Calculated properties

Within B3LYP, tetragonal WO3 in P-421m, no. 113 (+1.5% (001) biaxial strain, out-of-plane dimension fixed) is found to have a lowest optical phonon frequency at Γ (imaginary shown as negative) of 71.06 cm⁻¹.

orthorhombic VAu3S2Te2 in Cmm2, no. 35 was studied in DFT (PBEsol), where its lowest optical phonon frequency at Γ (imaginary shown as negative) equals 34.53 cm⁻¹.

Within HSEsol, cubic InCu4Au in F-43m, no. 216 is found to have a lowest optical phonon frequency at Γ (imaginary shown as negative) of 67.07 cm⁻¹.

Within vdW-DF3-opt2, rhombohedral KAgH2 in R3m, no. 160 is found to have a lowest optical phonon frequency at Γ (imaginary shown as negative) of -506.4 cm⁻¹.